PBEsol ΔSCF on r2SCAN+rVV10 geometries gives an O atom (in AlClHO; bonded to H and Al, and to Zn of the surface) of the adsorbed product of the step O-AlMeCl* + H2O → O-AlCl(OH)* + CH4 (earlier: AlMe2Cl monomer binds at O-H and loses Me as CH4) on OH-terminated amorphous InGaZnO4 (6.9 OH nm⁻²) (at a coverage of 0.86/nm²) (remark: not checked against measurements; one small patch, and a learned potential made the glass; the surface is metastable, as it has a lower form; the product may have lower forms) a ΔBE(O 1s) vs. gas-phase H2O (reference O bonded to 2 H) of -2.75 eV.